Computed values

* gallium phosphide, O–O complex (O_P–O_P), q = -2, point group C1: DFT (r2SCAN) (remark: the cell may be too small) length of the shortest O–Ga bond at the defect center in a supercell of 64 lattice sites with single-k-point sampling 1.873 Å, mean O–Ga distance (3 Ga neighbours) at the defect O with the longer distance to its nearest Ga, 64-site cell, 1 k-point 1.978 Å, total spin moment m_spin 0 Bohr magnetons